{"formula": "amorphous In-Ga-Zn oxide (In:Ga:Zn = 1:3:2)", "case": "Ga atom (bonded to 4 O; 1.90 Å from the defect) at an O vacancy (charge +2; the missing O was bonded to 3 Ga; nearest metals Ga at 1.7 Å, Ga at 1.9 Å, Zn at 3.1 Å, Zn at 3.3 Å and Ga at 3.4 Å)", "xc": "r²SCAN", "remark": "such values missed their lab check; a learned potential made the glass; includes a lasting rearrangement of the glass", "⁷¹Ga NMR quadrupolar coupling parameter C_Q [MHz]": 15.8, "asymmetry parameter η of the electric field gradient tensor": 0.22}
{"formula": "amorphous InGaZnO4 generated with a cooling rate of 3 K/ps", "case": "Ga atom (bonded to 4 O; 2.66 Å from the defect) at an O vacancy holding two H (charge 0; as two H on metals; the missing O was bonded to 2 In and 1 Zn; nearest metals In at 2.0 Å, In at 2.1 Å, Zn at 2.2 Å, Ga at 2.9 Å and Zn at 3.3 Å)", "xc": "LAK on r2SCAN geometries", "remark": "such values missed their lab check; a learned potential made the glass", "⁷¹Ga NMR quadrupolar coupling parameter C_Q [MHz]": 21.0}
{"formula": "amorphous oxide with a metal composition of In:Ga:Zn = 2:1:1", "case": "Ga atom (bonded to 5 O; to 4 O without the defect; 3.59 Å from the defect) at an O vacancy holding one H (charge -1; as H on metal; the missing O was bonded to 2 In and 2 Zn; nearest metals Zn at 1.5 Å, Zn at 2.1 Å, In at 2.5 Å, In at 2.5 Å and In at 2.9 Å)", "xc": "LAK on r2SCAN geometries", "remark": "such values missed their lab check; a learned potential made the glass; it may ionize in a larger cell; metals trap two of the electrons, and in HSE06 such forms are almost never as stable as charge +1; includes a lasting rearrangement of the glass", "⁷¹Ga NMR quadrupolar coupling parameter C_Q [MHz]": 20.7}
{"formula": "amorphous In-Ga mixed oxide with a molar In-to-Ga ratio of 1:5", "case": "Ga atom (bonded to 6 O; to 5 O without the defect; 2.81 Å from the defect) at interstitial H (charge -1; as a hydroxyl; nearest metals Ga at 2.3 Å, Ga at 2.4 Å, In at 2.6 Å, Ga at 2.8 Å and Ga at 3.0 Å)", "xc": "r²SCAN", "remark": "such values missed their lab check; a learned potential made the glass; metals trap two of the electrons, and in HSE06 such forms are almost never as stable as charge +1", "⁷¹Ga NMR quadrupolar coupling parameter C_Q [MHz]": 14.8, "asymmetry parameter η of the electric field gradient tensor": 0.27}